{"formula": "Sc2TiSnN", "sg": "P4/mmm", "xc": "DFT-r2SCAN", "E_form [eV atom⁻¹]": -1.18}
{"formula": "quaternary Heusler TiFeCoSn", "xc": "r²SCAN+rVV10", "remark": "doubtful", "E_form [eV atom⁻¹]": -0.24}
{"formula": "tetragonal magnesium rhodium germanide (Mg4Rh5Ge)", "sg": "P4/mmm", "xc": "BLYP", "remark": "doubtful: it includes the strain energy of another functional's geometry", "E_form [eV atom⁻¹]": -0.54}
{"formula": "trigonal Fe3Co3Ni4 intermetallic", "sg": "P3m1", "xc": "DFT (LDA)", "remark": "doubtful: it includes the strain energy of another functional's geometry", "E_form [eV atom⁻¹]": 0.03}
{"formula": "monoclinic Al5Ga3Sb4As4", "sg": "Cm", "xc": "DFT-HSE06", "E_form [eV atom⁻¹]": -0.21}
{"formula": "tetragonal CrFeCo2 intermetallic", "sg": "I-4m2", "xc": "MACE-MPA-0 (machine-learned potential)", "E_form [eV atom⁻¹]": 0.06}
{"formula": "tetragonal barium lead hafnium oxide (Ba2Pb4HfO8)", "sg": "I4/mmm", "xc": "WC", "remark": "doubtful: it includes the strain energy of another functional's geometry", "E_form [eV atom⁻¹]": -2.02}
{"formula": "La4Bi3Te", "sg": "I4/mmm", "xc": "rVV10", "remark": "doubtful: it includes the strain energy of another functional's geometry", "E_form [eV atom⁻¹]": -1.20}
{"formula": "MnFe3Pt4Ni8", "sg": "Pmm2", "xc": "WC", "remark": "doubtful: it includes the strain energy of another functional's geometry", "E_form [eV atom⁻¹]": -0.15}
{"formula": "Pt3PdS8", "sg": "R-3m", "xc": "PET-MAD-S 1.6+D3(BJ) (machine-learned potential)", "E_form [eV atom⁻¹]": -0.49}
{"formula": "tetragonal TiCu8 intermetallic", "sg": "I4/mmm", "xc": "DFT-r2SCAN", "E_form [eV atom⁻¹]": 0.02}
{"formula": "trigonal Zr2NiAu3Al2 intermetallic", "sg": "P3m1", "xc": "DFT-r2SCAN", "E_form [eV atom⁻¹]": -0.62}
{"formula": "trigonal ruthenium palladium oxide (RuPd2O6)", "sg": "P-31m", "xc": "optB88-vdW", "E_form [eV atom⁻¹]": -0.72}
{"formula": "Sn2O3", "sg": "R-3", "xc": "LAK", "remark": "doubtful: it includes the strain energy of another functional's geometry", "E_form [eV atom⁻¹]": -1.73}
{"formula": "monoclinic Nb6W intermetallic", "sg": "C2/m", "xc": "PET-OMAD-S (machine-learned potential)", "E_form [eV atom⁻¹]": -0.01}
{"formula": "Pt3Pd7", "sg": "C2/m", "xc": "PET-OMat-S (machine-learned potential)", "E_form [eV atom⁻¹]": -0.04}
{"formula": "Sc4Au3Ge", "sg": "R-3m", "xc": "DFT-PBEsol", "E_form [eV atom⁻¹]": -0.81}
{"formula": "tetragonal Ca4MgAg intermetallic", "sg": "P4/mmm", "xc": "DFT-PBEsol", "E_form [eV atom⁻¹]": -0.12}
{"formula": "orthorhombic strontium tin oxide (SrSn2O3)", "sg": "Cmcm", "xc": "DFT-r2SCAN", "E_form [eV atom⁻¹]": -1.99}
{"formula": "tetragonal Ir3PtAl4 intermetallic", "sg": "P4/mmm", "xc": "DFT-PBEsol", "E_form [eV atom⁻¹]": -0.93}
{"formula": "trigonal InAl2 intermetallic", "sg": "P-3m1", "xc": "PET-OMAD-S (machine-learned potential)", "E_form [eV atom⁻¹]": 0.14}
{"formula": "tetragonal Hf8Ru2CoRh intermetallic", "sg": "I4/mmm", "xc": "DFT-PBEsol", "E_form [eV atom⁻¹]": -0.43}
{"formula": "monoclinic CdZnHg2Se3Te", "sg": "Cm", "xc": "PET-OMAD-S (machine-learned potential)", "E_form [eV atom⁻¹]": -0.35}
{"formula": "La8As3PSe4", "sg": "C2", "xc": "AM05", "remark": "doubtful: it includes the strain energy of another functional's geometry", "E_form [eV atom⁻¹]": -1.84}